Calculated properties

Within r2SCAN+rVV10, the reaction Si-C + HCl → Si-Cl + H-C of one molecule with one Si-C bond in non-crystalline SiCN hydrogenated to 39 at.% H (cell formula Si$_{36}$N$_{22}$C$_{28}$H$_{54}$) (at one 1.89 Å bond picked for a low transition state and for a low product, with the attacked Si bonded to 1 H, 1 N and 2 C, and the leaving C to 1 H and 3 Si at angles of 90°, 110° and 146° to the bond) (remark: this method missed its lab check on reaction energies; the glass is a bond-switching model) is found to have a ΔE$_{rxn}$ (vs. free molecule + empty glass, negative = favourable) of -2.14 eV.
polar orthorhombic (Pca21) HfO2 with In on 3.12% of the cation sites and Nb on 3.12% of the cation sites (stress-free, one quasi-random Hf30InNbO64 cell, uniform polarization reversal through the tetragonal structure) was studied in LDA (remark: the same calculation in r2SCAN+rVV10 missed its lab check; real films switch at far lower fields), where its forward intrinsic coercive field (maximum-slope estimate from the switching path) equals 18.1 MV/cm and its intrinsic coercive field for backward switching, from the steepest slope of the energy path equals 18.2 MV/cm.
monoclinic (P21/c) HfO2 with Ca on 6.25% of the cation sites and Mo on 6.25% of the cation sites (stress-free, one quasi-random Hf28Ca2Mo2O64 cell) was studied in r2SCAN (remark: not checked against measurements), where its minimum pseudocubic lattice parameter equals 5.120 Å, its intermediate pseudocubic lattice parameter equals 5.189 Å and its maximum pseudocubic lattice parameter equals 5.300 Å.
gaseous SnCl3(NEtMe) (name: trichloro(ethylmethylamido)tin) was studied in binary-encounter-Bethe (BEB) theory on Hartree-Fock orbitals with an ωB97M-V threshold (remark: not checked against measurements), where its maximum of the total ionization cross section σ$_{ion}$(E) for electron collisions equals 21.8 Å² and its electron energy at the peak of the ionisation cross section equals 73 eV.
Within HSE06, a substitutional As impurity at the Si site next to the Si vacancy in 4H-silicon carbide (4H polytype, charge -2, spin 1/2, on the quasi-cubic site of Si and the quasi-cubic site of Si, about C1 symmetry, nucleus: C with 4 Si at 1.88 to 1.90 Å, 2.91 Å from the atom with the most spin) is found to have a ¹³C hyperfine tensor eigenvalue with the smallest absolute value of 11.1 MHz, an intermediate-magnitude principal value of the ¹³C hyperfine tensor of 11.2 MHz, a principal ¹³C hyperfine coupling constant of largest magnitude of 27.6 MHz and a core spin-polarisation contribution to the ¹³C Fermi contact term of -5.72 MHz.
The reaction Ru(tmm)(CO)3 → C7H5O3Ru* + H* (by C-H scission; Ru(tmm)(CO)3 = tricarbonyl(trimethylenemethane)ruthenium) at a full inhibitor layer of acetic acid (bound by AcOH → C2H3O2* + ½ H2; 6.8 per nm²) on bare Co(0001) surface (1.47 nm² supercell) was studied in r2SCAN+rVV10 (remark: an unconfirmed saddle; the inhibitors move aside, over an unknown barrier), where its q$_{B}$(reacting Co, TS) from Bader charge analysis equals 0.21 e, its q$_{B}$(reacting C, TS) from Bader charge analysis equals -0.40 e and its q$_{B}$(reacting H, TS) from Bader charge analysis equals -0.14 e.
Within rev-vdW-DF2, *W(C$_{2}$H$_{5}$)F$_{4}$ → *W(C$_{2}$H$_{5}$)F$_{3}$ + *F over W(110) (remark: this method missed its lab check; no saddle, as the path falls straight to the products) is found to have a peak energy of the proposed reaction pathway with respect to the adsorbed reactant of 0.04 eV.
O_i in low-density a-InGaZnO$_{4}$ (ρ = 4.75 g/cm³) (peroxide-type site, coordination in charge state 0: O_a (Zn 2.01 Å, In 2.25 Å), O_b (Ga 1.90 Å, In 2.27 Å)) was studied in HISS (remark: a learned potential made the glass; not checked against measurements, and a related check on crystals missed; a single hole may be bound too weakly; one site in one model; includes a lasting rearrangement of the glass; a lower form of another sort isn't counted), where its E$_{c}$ − ε(0/-) equals 0.94 eV, its E$_{c}$ − ε(-/2-) equals 1.68 eV, its ε(0/-) − E$_{v}$ equals 2.51 eV and its ε(-/2-) − E$_{v}$ equals 1.78 eV.
Within r2SCAN-D4/SMD//B3LYP-D4, the aqueous cleavage of the Si-O bond of Si(CH3)3-OSi(OH)3 (a cluster model of a silylated oxide or low-k film) by HF with H3PO4 (1 M pre-complexed etchant, +3 explicit H2O, direct reaction, no adduct formed) (remark: this method missed its lab check; the change with temperature is unreliable) is found to have a log10 of the Eyring rate constant per bond (s⁻¹) at 80 °C and 1 M preassociated etchant of -1.8 and a log10 of the Eyring rate constant per bond (s⁻¹) at 160 °C and 1 M preassociated etchant of -1.0.
the 180° domain wall on (21-30) in wurtzite Al0.954Sc0.046N (an IDB* with a kink every 2½ cells, whose step moves those kinks, one random arrangement of 216 sites) was studied in r2SCAN+rVV10, where its lattice parameter a of a single domain equals 3.124 Å and its c-axis length of the single-domain crystal equals 4.984 Å.
The reaction HfCp2Me2 → C12H15Hf* + H* (by C-H scission; HfCp2Me2 = bis(cyclopentadienyl)dimethylhafnium) on bare Cu(111) (0.88 nm² cell) was studied in r2SCAN+rVV10 (remark: this method missed its lab check on barriers), where its E$_{TS}$ − E$_{IS}$, with the adsorbed state as initial state (IS) equals 1.18 eV and its transition-state energy relative to the separated reactants equals 0.25 eV.
MoOI* → MoI* + O* on the Si-terminated (10$\bar{1}$1) surface of hexagonal MoSi$_{2}$ was studied in r2SCAN+rVV10//rev-vdW-DF2 (remark: this method puts whole depositions too far uphill), where its reaction energy for separately adsorbed reactants and products equals -0.10 eV.
Within RPBE//r2SCAN+rVV10, the reaction MgCl2(PMe3)* + 2 H* (on O) → Mg vacancy holding 2 H + MgCl2(PMe3)(g) at a top Mg atom (originally bonded to 5 O) on bare MgO(100) surface (1.41 nm² surface cell) (remark: not checked against measurements; a state may be metastable) is found to have a desorption energy of the volatile etch product of 1.16 eV.
Within transition-state theory on optB88-vdW//r2SCAN+rVV10, the reaction Ru(tmm)(CO)3 → Ru(tmm)(CO)2* + CO (Ru(tmm)(CO)3 = tricarbonyl(trimethylenemethane)ruthenium) at a full inhibitor layer of bis(dimethylamino)dimethylsilane (bound by SiMe2(NMe2)2 + H* → SiC4H12N* + C2H7N; 0.7 per nm²) on methyl-terminated amorphous SiO$_{2}$ with residual OH (2.8 Si-CH$_{3}$ and 1.4 OH per nm²), a model of SiOCH (1.45 nm² surface unit cell, gas-phase pressure of 10 Pa) (remark: not checked against measurements; from a constrained structure, not a true saddle; one patch of a glass that a learned potential made; the constraint may raise the top; the slab may have a lower form; with estimated vibrations) is found to have a log10 of the site-normalized net reaction rate in s⁻¹ at 150 °C, with competing channels neglected of -22.9, a log10 of the site-normalized net reaction rate in s⁻¹ at 250 °C, with competing channels neglected of -18.7 and a log10 of the site-normalized net reaction rate in s⁻¹ at 350 °C, with competing channels neglected of -15.7.
Within rev-vdW-DF2//r2SCAN+rVV10, the reaction N-H* + SiH3(NiPr2) → N-SiH2(NiPr2)* + H2 (SiH3(NiPr2) = (diisopropylamino)silane) on amorphous Si$_{3}$N$_{4}$ film surface with NH$_{2}$ and NH site densities of 4.3 and 4.3 nm⁻², respectively (1.16 nm² supercell) (remark: not checked against measurements; its edge-sharing tetrahedra may be unusually reactive; one patch of a glass that a learned potential made; the slab has a lower form) is found to have a ΔE$_{rxn}$ (separated reactants → adsorbed products) of -0.83 eV, an E(separated products) − E(separated reactants) of -0.80 eV, a reaction energy from the separated reactants to the separated products, with the surface annealed of -1.03 eV and an E$_{des}$ of the gaseous product of 0.03 eV.
One CO2 molecule in Si$_{4}$O$_{5}$N$_{2}$ with an amorphous structure (lowest-energy site in one cell, centered 2.58 Å from the nearest atom of the pristine glass, shortest contact C–O 2.68 Å) was studied in r2SCAN on r2SCAN+rVV10 geometries (remark: not checked against measurements; a learned potential made the glass; for the intact gas, which may also react with the glass), where its incorporation energy E$_{inc}$ (free-gas reference, negative means bound) equals 0.04 eV.
Within CCSD(T)//ωB97X-D3(BJ), the gas-phase dissociative electron attachment e⁻ + GeCl2(OMe) → GeCl(OMe) + Cl⁻ (remark: not checked against measurements) is found to have a thermochemical onset at 0 K of -1.74 eV.
the gas-phase dissociative electron attachment e⁻ + WFCl → WF⁻ + Cl was studied in r2SCAN-D4//ωB97X-D3(BJ) (remark: not checked against measurements; a ground state's spin is unsure), where its thermochemical onset at 0 K equals 3.50 eV.
gaseous LiCl (name: lithium chloride) was studied in ωB97M-V without VV10//ωB97X-D3(BJ) (remark: not checked against measurements), where its rotationally averaged electronic polarisability in the static limit equals 4.05 Å^3.
O-atom loss on electron ionization of gaseous Nb(O)H (products: NbH⁺ + O + 2 e⁻) was studied in B2GP-PLYP-D3(BJ)//ωB97X-D3(BJ) (remark: not checked against measurements), where its thermochemical onset at 0 K equals 14.78 eV.
Within LAK on r2SCAN geometries, an O atom (bonded to 3 In and 1 Ga at 2.02 to 2.31 Å) in amorphous InGaZnO_x (In/Ga/Zn molar ratio 2/1/1) (quenched sample no. 1, free of defects) (remark: such values missed their lab check; a learned potential made the glass) is found to have a ¹⁷O quadrupolar coupling constant C_Q of 2.60 MHz.
Within scalar-relativistic r2SCAN, the O + K system (two neutral atoms in free space) (lowest-lying state found, central collision (b = 0), energy in the centre-of-mass frame) (remark: not checked against measurements) is found to have a distance of closest approach at 1000 eV of 0.3496 Å and a distance of closest approach at 3000 eV of 0.2139 Å.
Within PBEsol, tetragonal (P42/nmc) ZrO2 with In on 6.25% of the cation sites and Ta on 6.25% of the cation sites (stress-free, one quasi-random Zr28In2Ta2O64 cell) (remark: the same calculation in r2SCAN+rVV10 missed its lab check) is found to have a tr(ε^S)/3 (static, relative) of 62.6, a smallest principal value of ε$_{r}$^S (static) of 19.4, an intermediate principal low-frequency dielectric constant at constant strain, ionic plus electronic of 81.9 and a largest principal low-frequency dielectric constant, clamped (fixed strain) of 86.4.
Ta [Im-3m] (in shear on (110) along [1-11], other stresses relaxed) was studied in RPBE, where its true (Cauchy) shear stress when sheared by 1.4% equals 0.73 GPa, its true (Cauchy) shear stress when sheared by 3.5% equals 1.88 GPa, its true (Cauchy) shear stress when sheared by 7% equals 3.66 GPa, its true (Cauchy) shear stress when sheared by 10.5% equals 4.77 GPa, its true (Cauchy) shear stress when sheared by 12.2% equals 4.91 GPa and its true (Cauchy) shear stress when sheared by 14% equals 5.16 GPa.